Formula, Symmetry, Case, experiment, Method, Remark, Theoretical band gap [eV]
MnNi7, "I4/mmm, no. 139", -, -, PBEsol+DMFT, -, 0.00
Cd2SnGeP2As2, "C2, no. 5", -, -, HSE06, -, 0.90
L12 TiPd3, -, -, -, GW (G₀W₀@PBE), -, 0.00
C4H5BrAtN3, "P-1, no. 2", -, -, DD-r2SCANH, -, 3.81
Ba2LaTaO6, "R-3, no. 148", -, -, mBJ, doubtful: the cell's symmetry or starting geometry may have kept it from a lower structure, 4.93
As2Se3 (arsenic triselenide), "C2/m, no. 12", uniaxial strain ∥ [010]: -2%, unstrained As2Se3 (amorphous): optical gap 1.8 eV (approximate), r2SCAN+D3(BJ), -, 0.81
WMo3S2Se6, P3m1, -, -, rev-vdW-DF2, -, 0.75
ZrTa2Fe3, "P4/mmm, no. 123", -, -, rev-vdW-DF2+SOC, -, 0.00
Ba4SbAsBr2, "I-4m2, no. 119", -, -, HSE06, -, 1.19
Lu4Si3GeO14, "R-3m, no. 166", -, -, HSE06, -, 6.35
Te2Se, R3m, -, -, HSE06+D3, -, 0.81
MnPd8, "I4/mmm, no. 139", ferromagnetic configuration, -, HSE12s, -, 0.00